Computed values

MoOBr$_4$(ads) → MoOBr$_3$(ads) + Br(ads) on the Mo(321) surface by RPBE//rev-vdW-DF2 (remark: the top lies below the separated reactants or products) => activation energy from the adsorbed reactant -0.01 eV, transition-state energy referenced to the vapor-phase reactant -4.46 eV